r2SCAN linear response predicts that BaFe2Se4 in I4/m has a width of the magnon spectrum calculated by linear response of 227 meV, a linear-response Curie–Weiss temperature Θ_CW of -2092 K, a spin-wave speed c from linear-response exchange parameters of 101.3 km/s and a mean-field T_N from linear-response exchange constants of 1867 K. r2SCAN linear response predicts that K2MnCl5 in P4/mmm has a width of the magnon spectrum calculated by linear response of 36 meV, a linear-response Curie–Weiss temperature Θ_CW of -246 K and a spin-wave speed c from linear-response exchange parameters of 26.3 km/s.